First-principles data

With r²SCAN+rVV10, we obtain for initially bare cubic TaN(100), after adsorbing 15.6 H per nm² (0.77 nm² cell) (remark: a rebuilt layer, which a real surface needn't reach; from a provisional projection; r2SCAN+rVV10's magnetism here may be an artefact; the slab may be too thin; the starting surface has a lower form) a mean ICOHP per H-Ta bond, added H with 2 Ta neighbors of -2.45 eV and a mean H-Ta bond order (ICOBI) for added H bonded to 2 Ta of 0.40.